Computed values

Compound; System; Method; Distance between the B and C atoms of the bond being broken [Å]; Mayer bond order (MBO) of the B–C bond being broken; Distance between the Si and Cl atoms of the bond being broken [Å]; Mayer bond order (MBO) of the Si–Cl bond being broken; B-Cl distance (forming bond) [Å]; Mayer bond order of the forming B-Cl bond
first-order saddle point on the gas-phase ligand-exchange pathway from B(CH3)3 + SiCl(CH3)3 to BCl(CH3)2 + Si(CH3)4; singlet PES; ωB97X-D3(BJ); 1.65; 0.94; 2.85; 0.30; 2.02; 0.80